First-principles data

## RbTcF4 in C2/c, monoclinic
r2SCAN+rVV10 results
maximum atomic magnetic moment μ_max: 2.27 Bohr magnetons
μ0M: 0.47 T

## Sc2IrCu in Fm-3m
r2SCAN results
volume per atom: 16.7 Å³/atom

## Tb2TeO6 in P312, trigonal
r2SCAN results
remark: 4f moments left out
net spin moment: 0.00 μ_B/atom

## Cs3AgTe2 in R-3m, rhombohedral
HSE06 results
calculated direct band gap: 3.02 eV

## lanthanum(III) chloride (LaCl3) in P6_3/mmc, hexagonal
r2SCAN+rVV10 results
volume per atom: 32.5 Å³/atom

## Cs3Co2O5 in P1
r2SCAN+U results
calculated direct band gap: 1.84 eV

## SrCuInS3 in Cmcm, orthorhombic
r2SCAN+rVV10 results
crystallographic density Dx: 4.89 g/cm³
E_hull (compound itself excluded from the hull): 59 meV per atom
E_coh per atom: 4.18 eV/atom

## K5Sc3Mo2S10 in C2/m, monoclinic
r2SCAN results
net spin moment: 0.00 μ_B/atom

## SnS in P4/nmm
PBE results
calculated direct band gap: 0.69 eV
observed: SnS (orthorhombic, Pnma): smallest direct gap = 1.3 eV (bulk)

## BeAlVO4 in C2/m, monoclinic
PBE results
crystallographic density Dx: 4.00 g/cm³
E_hull (compound itself excluded from the hull): 123 meV per atom
E_coh per atom: 6.12 eV/atom
electronic density of states at the Fermi level N(EF): 0.27 per eV per atom

## Na2MgIn2S5 in R3m, rhombohedral
HSE06 results
calculated direct band gap: 1.50 eV

## TiAg2Au in P4/nmm
r2SCAN results
formation energy from the elements: -0.19 eV/atom